Calculated properties

crystal & space group & theory & result & experiment \\
\hline
NaVO(PO4) (sodium vanadyl phosphate) & Cc, monoclinic & DFT-r2SCAN & volumetric mass density 3.49 g/cm3; cohesive energy per atom 5.47 eV/atom & - \\
Ca4PtO6 & R-3c, rhombohedral & DFT-r2SCAN & volumetric mass density 5.34 g/cm3; energy relative to the most stable decomposition products 5 meV/atom; cohesive energy per atom 5.40 eV/atom & - \\
Bi2CoFeO6 & Pmn21, orthorhombic & r2SCAN+U & volumetric mass density 7.82 g/cm3; energy relative to the most stable decomposition products 29 meV/atom & - \\
MnCr2O4 & Fd-3m & DFT-r2SCAN & volumetric mass density 4.97 g/cm3; cohesive energy per atom 5.43 eV/atom & density 4.97 g/cm³ (cubic, 293 K) \\